First-principles data

With rev-vdW-DF2, we obtain for Ru(CO)2(ads) → Ru(CO)(ads) + CO(ads) on Ru(10-15) a Ru-C bond length in the transition state (breaking bond) of 2.24 Å, a ν‡ (magnitude of the imaginary frequency, fixed slab) of 35 cm-1, a q_Bader(ads) at the TS of -0.59 e and a ZPE correction to the forward barrier of 0.01 eV. Calculations on Ru(CO)* dissociation to Ru* + CO* over Al-terminated RuAl(100) with rev-vdW-DF2 yield a Ru-C bond length in the transition state (breaking bond) of 3.42 Å, a ν‡ (magnitude of the imaginary frequency, fixed slab) of 47 cm-1, a q_Bader(ads) at the TS of -3.59 e and a ZPE correction to the forward barrier of -0.05 eV.